reaction MoI2* + H* → MoI* + HI* on the Mo(111) surface | r²SCAN+rVV10//rev-vdW-DF2 (remark: this method puts whole depositions too far uphill) | reaction energy relative to isolated adsorbed species, without coadsorbate interactions 2.65 eV
the reaction CH3C(O)NC* → CH2C(O)NC* + H* on Ru(10-15) | RPBE//rev-vdW-DF2 (remark: not checked against measurements) | reaction energy relative to isolated adsorbed species, without coadsorbate interactions -0.08 eV